Calculated properties

r2SCAN on r2SCAN+rVV10 geometries gives a Cl atom (bonded to 2 Hf of the surface) of reacted SiH3Cl (split into SiH3 (on O) and Cl (on Hf)) on bare, unpassivated (-111) surface of the monoclinic polymorph of HfO<sub>2</sub> (coverage 0.76 per nm²) (remark: other products may be lower) a Q<sub>Bader</sub> of Cl (ground state) of -0.71 e, a Q<sub>Bader</sub> of Cl (final state, incl. core-hole charge) of 0.03 e and a Bader electrons gained by the adsorbate upon core-hole creation (overestimates the charge transfer) of 0.24.
HSE06 gives a complex of lithium incorporated on the gallium sublattice and fluorine incorporated on the oxygen sublattice (LiGa–FO) in β-Ga<sub>2</sub>O<sub>3</sub> in C2/m, No. 12 (charge +2, spin 3/2, on the Ga site with 4 O at a mean 1.84 Å and the O site with 4 Ga at a mean 2.01 Å, about Cs symmetry, nucleus: O with 1 Li at 1.89 Å and 2 Ga at 1.89 to 2.02 Å, 2.99 Å from the atom with the most spin, mean of 2 alike) (remark: the ground state is unsure) a p-projected spin magnetization within the atom's PAW sphere of 0.667 electrons.
rev-vdW-DF2 predicts that Al(CH3)3 adsorbed on Al-terminated RuAl(100) precovered with 1.9 chd per nm² (1.61 nm² cell, chd: 1,3-cyclohexadiene) (remark: this method missed its lab check on clean surfaces; the clean surface's cell may differ in width) has a change in E<sub>ads</sub> with respect to the pristine surface (positive = less strongly bound) of -0.05 eV.
r2SCAN on HSE06 geometries predicts that a complex of silicon incorporated on the zinc sublattice and copper incorporated on the zinc sublattice (SiZn–CuZn) in ZnO (zinc oxide) (charge +2, spin 1/2, about C1 symmetry, nucleus: O with 1 Cu at 1.89 Å and 3 Zn at 1.96 to 2.01 Å, 1.89 Å from the atom with the most spin) (remark: in a test radical the isotropic part was over 25% off the all-electron value) has an isotropic ¹⁷O HFCC of -42.3 MHz and an anisotropic ¹⁷O hyperfine coupling constant b (A∥ = a + 2b) of -21.4 MHz.
r2SCAN+rVV10//rev-vdW-DF2 gives the reaction Cu(P(CH3)3)(acac)* → Cu(CH3C(O)CHC(CH2)O)(P(CH3)3)* + H* on Al-terminated θ-CuAl2(001) precovered with 21.9 Cu per nm² (1.83 nm² cell, acac: acetylacetonate) (remark: the same calculation in rev-vdW-DF2 missed its lab check on clean surfaces' barriers; the surface itself rearranges; counts from the reactant's rearranged layer; the top may be too high, as its layer is in a higher form than the reactant's; the layer is metastable; the clean surface was searched harder than the layer; it binds differently on the clean surface) a ΔE<sub>a</sub>,app (covered − clean), with gas-phase reference states of -0.37 eV.
r²SCAN gives C on Si's site next to Ge on Si's site in alpha-quartz SiO2 in P3221 (net spin 1 μB at charge -1 and 0 μB at charge -2) (remark: one charge is never the lowest (negative U); the same atoms are lower as another defect; such values missed their lab check) a Franck–Condon relaxation energy in charge state -1 after a vertical transition from charge state -2 of 1.72 eV, a Huang–Rhys factor S for relaxation in charge state -1 from the geometry of charge state -2 of 54, a ħω_eff, charge state q = -1, along the -1/-2 configuration coordinate of 27 meV, a Franck–Condon relaxation energy in charge state -2 after a vertical transition from charge state -1 of 1.80 eV, a Huang–Rhys factor S for relaxation in charge state -2 from the geometry of charge state -1 of 59 and a ħω_eff, charge state q = -2, along the -1/-2 configuration coordinate of 26 meV.
r²SCAN gives interstitial Cu at the threading screw (c-type) dislocation in hexagonal GaN (gallium nitride) in P6<sub>3</sub>mc, No. 186 (Burgers vector [0001], line along [0001], lowest core structure found, one defect per 10.4 Å of line) (remark: not checked against measurements) an ε(+1/-1) − E<sub>VBM</sub>,bulk at the core of 1.75 eV.
HSE06 gives interstitially incorporated O close to where the Al<sub>2</sub>O<sub>3</sub> film meets the 4H-SiC(0001) substrate (0.4 Å into the amorphous Al2O3 from interface 2, the C face, (000-1), of 4H-SiC against Al2O3, bonded to 1 C + 2 Si at charge +2, bonded to 1 Al + 1 C at charge -2) (remark: one site in one model; a metastable level; includes a wider rearrangement of the stack; involves a charge that breaks a bond of the interface's own; not converged with the cell's size; this method missed its lab check) a vertical -1 → -2 trap level referenced to the VBM of 4H-SiC of 0.95 eV, a Franck-Condon relaxation energy in charge state -2 after the vertical transition from -1 of 0.46 eV and a ΔQ (-1/-2) of 1.4 amu^½ Å.
LC-ωPBE predicts that a N3≡Ga• dangling bond near the SiO<sub>2</sub>/GaN polar-face interfaces (0.7 Å into the GaN from interface 1, the Ga face, (0001), of GaN against SiO2, total charge 0, reaction: Ga• + HF → Ga-F + H) (remark: one path at one site in one model; an end point may not be fully relaxed; may include a change elsewhere in the stack; not checked against measurements) has an E(separated products) − E(separated reactants) of 0.42 eV.
HSE06 on r2SCAN geometries gives a Zn atom (bonded to 3 O and 1 H; to 4 O without the defect; 1.64 Å from the defect) at an O vacancy holding two H (charge 0; as two H on metals; the missing O was bonded to 4 Zn; nearest metals Zn at 1.6 Å, Zn at 2.1 Å, Zn at 2.1 Å, Zn at 2.7 Å and Zn at 3.5 Å) in amorphous Ga-Zn oxide (Ga:Zn = 1:5) (remark: such values missed their lab check; a learned potential made the glass; includes a lasting rearrangement of the glass) a ⁶⁷Zn quadrupolar coupling constant C_Q of 15.9 MHz.
BEEF-vdW on rev-vdW-DF2 geometries predicts that an ordered monolayer of the thiol C6H6S (R-SH → RS* + H*, R = phenyl, H* on a surface anion) on bare α-Al2O3(1-102) (remark: this kind of calculation missed its lab check) has a coverage Γ with the lowest energy per adsorbed molecule (2.74 or 4.11) of 2.74 molecules/nm².
LAK + Landauer transport predicts that the Σ75 (7-51)[11-2] symmetric tilt grain boundary in rock-salt HfN (remark: the same calculation in r2SCAN missed its lab check on pure metals' clean boundaries) has a RA of 1.35 fΩ m², an average probability of electron reflection of 60.6 % and a ballistic Landauer conductance per unit area of 0.4503 ×10¹⁵ S/m².
r2SCAN ΔSCF predicts that an Al atom (bonded to 1 N at 1.84 Å and 7 Ti at 2.79 to 3.17 Å; bonded to the added N; in the electrode's outer plane) at N on O's site (1.6 Å into the amorphous HfO2 from the electrode's outer plane) in a stack of non-crystalline HfO<sub>2</sub> confined between the (001) faces of two Ti<sub>3</sub>AlC electrodes (remark: atoms' shifts narrowly missed their lab check; one small model of the interface; the stack's own moments are left out; the frozen core made Al's shifts 12% off in test molecules) has a shift in the aluminum 2p binding energy from its average in the interior of the electrode in the structure without the defect of 0.30 eV.
RPBE gives diffusion of the pair of substitutional P and a vacancy on Rh sites along the Σ5 (310)[001] symmetric tilt grain boundary in CsCl-type RhAl (remark: not checked against measurements) an E<sub>seg</sub> relative to the same defect in bulk RhAl (negative = bound) of -2.46 eV.
r2SCAN+rVV10 gives wurtzite ZnS with Ca on 33.3% of the cation sites (stress-free, one quasi-random Zn32Ca16S48 cell, lowest unconstrained path found for polarization reversal in 48 formula units) (remark: not checked against measurements) a ferroelectric switching barrier of 33.0 meV per formula unit.
r2SCAN+rVV10 predicts that a Mo atom (bonded to 6 F, and to O of the surface) of intact adsorbed MoF6 on clean MgO(100) (coverage 0.71 per nm²) (remark: a bond of the surface opens) has a shortest Mo-F bond distance of 1.85 Å, a Mo-F bond length (max) of 1.94 Å, a distance from adsorbate Mo to the bonded surface O atom of 1.92 Å and a vertical position with respect to the top non-H surface atom prior to adsorption of 2.4 Å.
binary-encounter-Bethe (BEB) theory on G0W0 levels//ωB97X-D3(BJ) predicts that gaseous SO2Cl (name: chlorodioxosulfur) (remark: not checked against measurements) has an electron energy at the ionization cross section maximum of 86 eV.
r2SCAN molecular dynamics predicts that the recoil ejection of F from the surface of AlN(0001) with 0.75 ML F (three per four top-layer Al atoms) (kick along the outward normal to the F atom, which has 2 F-Al bonds to the surface and lies 0.49 Å below the highest atom, 1.00 nm² cell at 0 K) (remark: not checked against measurements; the fragment may still share charge with the slab where its flight was stopped) has a minimum recoil energy for ejection of 7.86 eV and a ratio of threshold recoil energy to frozen-atom removal energy of 1.10.
r2SCAN with semicore states predicts that a Zn atom (bonded to 4 O at 1.91 to 2.17 Å) in amorphous In-Ga-Zn oxide (In:Ga:Zn = 1:3:2) (defect-free, quenched sample 8) (remark: such values missed their lab check; a learned potential made the glass) has a ⁶⁷Zn quadrupolar coupling constant C_Q of -26.0 MHz.
HSE06 (relaxed in HSE06) + transition-state theory with r2SCAN prefactors predicts that hydrogen interstitial (H_i) in amorphous In-W oxide with In:W = 5:1 (mean over samples) (remark: a learned potential made the glass; the activation energy is too high, to judge by measurements on In-Ga-Zn oxides) has an Arrhenius E<sub>a</sub> of defect diffusivity D, charge +1, 100–400 °C of 1.31 eV.
r²SCAN gives cubic BP in F-43m, No. 216 (in shear on (111) along [11-2], other stresses relaxed) a strain energy at 21% shear strain of 208.6 meV per atom, a strain energy at 24.5% shear strain of 270.3 meV per atom, a strain energy at 28% shear strain of 336.1 meV per atom, a strain energy at 31.5% shear strain of 404.4 meV per atom, a strain energy at 35% shear strain of 475.2 meV per atom and a strain energy at 38.5% shear strain of 547.5 meV per atom.
rev-vdW-DF2 predicts that a bilayer of PtSSe (S-Pt-Se from the bottom) on GaS sliding from AbbA BaC to AbbA CbA stacking (sites lettered from the bottom, anions in capitals, strained to a common lattice) (remark: not checked against measurements) has an in-plane lattice constant of 3.614 Å, a change in electrostatic potential difference across the slab (vacuum above minus vacuum below) of -123.0 mV and a magnitude of ΔP_2D/2 on switching (out-of-plane dipole per unit area) of 0.545 pC/m.
r2SCAN+rVV10//rev-vdW-DF2 gives adsorbed CH<sub>2</sub>NCH → adsorbed CH<sub>2</sub>NC + adsorbed H on η2-CuAl(001) with Al/Cu termination, lattice axes labelled so that b < c < a (remark: the same calculation in rev-vdW-DF2 missed its lab check) an activation energy from the adsorbed reactant of 1.56 eV.
G0W0@ωB97X-D3(BJ)//ωB97X-D3(BJ) predicts that gaseous BMe2(OiPr) (name: isopropoxydimethylborane) has a vertical ionization energy from occupied level 7 (counted from the HOMO, degenerate levels as one) of 14.4 eV, a vertical ionization energy from occupied level 8 (counted from the HOMO, degenerate levels as one) of 14.7 eV, a vertical ionization energy from occupied level 9 (counted from the HOMO, degenerate levels as one) of 15.3 eV, a vertical ionization energy from occupied level 10 (counted from the HOMO, degenerate levels as one) of 15.8 eV, a vertical ionization energy from occupied level 11 (counted from the HOMO, degenerate levels as one) of 17.7 eV and a vertical ionization energy from occupied level 12 (counted from the HOMO, degenerate levels as one) of 19.8 eV.
r2SCAN on HSE06 geometries predicts that a complex of nitrogen incorporated on the oxygen sublattice and nitrogen incorporated on the oxygen sublattice (NO–NO) in tetragonal HfSiO<sub>4</sub> in I4<sub>1</sub>/amd, No. 141 (charge -1, spin 1/2, about C1 symmetry) (remark: this charge is never the stable one) has a sum of Hf atomic spin populations of -0.01 electrons, a sum of N atomic spin populations of 0.89 electrons, a sum of O atomic spin populations of 0.10 electrons and a sum of Si atomic spin populations of 0.01 electrons.
RPBE gives NbAl3 in I4/mmm (D022 structure, in shear on (110) along [1-10], other stresses relaxed) (remark: the same calculation in r2SCAN missed its lab check; in r2SCAN an instability sets in before the peak) an ideal shear strength τ<sub>max</sub> (first peak of true stress vs. strain) of 10.8 GPa.
r2SCAN+rVV10 gives the band of the O-H stretch of hydrogen-bonded OH bonded to Si (one mode per cell) at the reacting site before the step O-H* + O-MoO2Cl* → (O)2MoO2* + HCl (earlier: MoO2Cl2 binds at O-H and loses Cl as HCl) on Si(100)-(2×1) with 0.5 ML OH and 0.5 ML H (one of each on every dimer, OH all on one side of the row) (1.2 nm² cell) (remark: rough for a hydrogen-bonded group) a Morse-corrected vibrational frequency of 3337 cm^-1.
r2SCAN on HSE06 geometries predicts that Ge on C's site next to S on C's site in C in Fd-3m (charge -1, spin 1/2, about Cs symmetry, nucleus: S with 3 C at 1.71 to 1.97 Å and 1 Ge at 1.98 Å, part of the defect, 1.97 Å from the atom with the most spin) (remark: the isotropic part lacks core polarization) has a ³³S Fermi contact hyperfine coupling of 120 MHz and an anisotropic ³³S hyperfine parameter b (A∥ = a + 2b) of 24.8 MHz.
r2SCAN+rVV10 gives the reaction HfH2* + F* + SiH4(g) → HfH3* + SiH3F(g) at a top Hf atom (originally bonded to 6 F) on amorphous HfOF2 (1.39 nm² cell) (remark: not checked against measurements; one site of one small amorphous model) a ligand uptake energy (negative = exothermic) of 0.30 eV.
optB88-vdW//rev-vdW-DF2 gives the reaction Ni(iPr-amd)* → Ni* + iPr-amd* on Al-terminated Ni2Al3(10-11) (iPr-amd: N,N'-diisopropylacetamidinate) (remark: the same calculation in rev-vdW-DF2 missed its lab check) an activation energy from the adsorbed reactant of 1.01 eV.
LAK on r2SCAN geometries predicts that a Zn atom (bonded to 4 O; 3.71 Å from the defect) at interstitial H (charge -1; as H on metal; nearest metals Zn at 1.6 Å, In at 2.1 Å, In at 2.6 Å, In at 3.0 Å and In at 3.4 Å) in amorphous 2:1:2 indium-gallium-zinc oxide (remark: such values missed their lab check; a learned potential made the glass; usually not the lowest form at this charge) has a ⁶⁷Zn quadrupolar coupling constant C_Q of -19.2 MHz.
RPBE on rescaled r2SCAN geometries predicts that the substitutional Ti-Cl pair (both on Mo sites) in cubic Mo in Im-3m, No. 229 (108-site supercell, 4.15 Å apart, on lattice sites 4.46 Å apart, sharing 2 host neighbours) (remark: the same calculation in r2SCAN missed its lab check on indium's pairs in Cu and Ag) has a binding energy of the complex (positive if association is favoured) of 0.006 eV.